| Compound | System | Theory | Total spin population on the N atoms [electrons] | Total spin population on the Re atoms [electrons] | Total spin population on the Si atoms [electrons] |
|---|---|---|---|---|---|
| β-trisilicon tetranitride | rhenium replacing silicon, q = +2, S = 1/2, approximate Cs symmetry | PBEsol on HSE06 geometries | 0.33 | 0.59 | 0.08 |